Computed values

Within PET-OMat-S (machine-learned potential), a (100)-oriented monoclinic cobalt monogermanide surface (film thickness 17.4 Å) is found to have a surface energy of 1.6 J/m².